DFT results

When Ti3HfCN3 (#38) (+1.5% (100) biaxial strain) is calculated with PET-OMat-S (machine-learned potential), the average volume per atom is 11 Å^3/atom. When In2TeP (Imma) is calculated with LDA, the average volume per atom is 26 Å^3/atom. We ran PET-MAD-S 1.6 (machine-learned potential) on InBNP (#160) and found that its C44 is 29.58 GPa. We ran rev-vdW-DF2 on HfSi2 (I4/mmm) and found that its DOS within ~0.2 eV of EF is 0.692 states/eV per atom, its average Fermi velocity is 5.399 10⁵ m/s and its relative energy E_rel (reference: Cmcm structure) is 248.5 meV/atom.